DFT results

## Lu2Co3Al5 in Ibam
GGA-PBE results
largest spin moment on one atom: 0.000 μB

## Mg₂SSe in P3m1
GGA-PBE results
theoretical smallest direct gap: 2.884 eV

## LaInV₂O₈ in I4̄m2, at the lattice parameters of LaYV₂O₈
GGA-PBE results
mean electron mass: 1.38 electron masses

## SnGe₃ in P3m1, sheared by +1.5% between the [11̄00] and [112̄0] axes
r2SCAN+rVV10 results
energy relative to the unstrained cell: 0.685 meV/atom
shear stress: 0.605 GPa